r2SCAN gives Ta$_{5}$Te$_{4}$ [I4/m] (remark: doubtful: it relaxed to a cell whose proportions differ from the given one's by over 8%) a C33 of 113.9 GPa, a C44 of 34.91 GPa, a maximum phonon frequency at Γ (simulation cell) of 203.6 cm⁻¹, an isotropic Poisson ratio (VRH) of 0.293, a v$_{L}$ (polycrystal) of 2.968 km/s and a speed of sound (shear waves, polycrystal) of 1.604 km/s.
PBEsol gives Ba2Cd2SeS3O16 [P1] (remark: doubtful) a hole effective mass (harmonic mean over directions) of 3.339 m_e.
PBEsol predicts that Lu substituting for Ca in CaCdPH [P63mc] (1 in 8) (remark: doubtful) has a substitution energy E$_{sub}$ of 0.77 eV.
r2SCAN gives the Zr$_{2}$MoRh(110) surface [Fm-3m] (9.2 Å film) a surface energy per unit area of 2.18 J/m².
r²SCAN+SOC gives a H$_{\mathrm{i}}$[0] center in TaIr [P4/mmm] (32-atom cell) a density of states N(E) averaged over approximately E$_{F}$ ± 0.4 eV of 0.705 states/eV per atom.
optB88-vdW predicts that RhZn$_{2}$Ga [P6$_{3}$/mmc] has a calculated band gap E$_{g}$ of 0.00 eV.
PET-OMat-S (machine-learned potential) predicts that a neutral Hf-on-Te antisite in Hf2NbTe2 [I4/mmm] (25-atom cell, from the pure elements) (remark: doubtful: it includes the strain energy of another functional's geometry) has a formation energy E$_{f}$ of 2.94 eV.
PBEsol+DMFT gives RbCrI$_{3}$ [C2/m] a calculated band gap E$_{g}$ of 1.03 eV.
PET-OMat-S (machine-learned potential) gives a Mn$_{\mathrm{V}}$ center in V$_{2}$PdAuS$_{4}$ [P-3m1] (1 in 8) a substitution energy E$_{sub}$ of 1.32 eV.
LDA predicts that the CdHg$_{3}$ZnTe$_{5}$(11-20) surface [R3m] (9.1 Å film) has an ionization energy of 5.23 eV.
rev-vdW-DF2 gives a neutral Zn interstitial in Sr2ZnGa4Ge3 [P-4m2] (40-atom cell, from the pure elements) (remark: doubtful: it includes the strain energy of another functional's geometry) a formation energy E$_{f}$ of 1.91 eV.
PBEsol gives the Au$_{2}$Cu$_{2}$Sn(100) surface [P4/mbm] (10.4 Å film) a density of states N(E) averaged over approximately E$_{F}$ ± 0.2 eV of 0.307 states/eV per atom.
r2SCAN predicts that Ag substituting for Mg in MgV2O4 [Imma] (1 in 4) has a substitution energy E$_{sub}$ of 5.51 eV.
PBEsol gives SrCaCdP$_{2}$ [Cmc2$_{1}$] a speed of sound (shear waves, polycrystal) of 2.820 km/s and a θ$_{D}$^el of 321.6 K.
SOGGA gives chalcopyrite AGSe (remark: doubtful: the gap is so narrow that the bands may be inverted) a conduction-band effective mass of 0.05 m_e.
r2SCAN gives a N$_{\mathrm{i}}$[0] center in Zr$_{6}$TiC$_{7}$ [R-3m] (42-atom cell) a greatest distance moved by any host atom of 0.494 Å.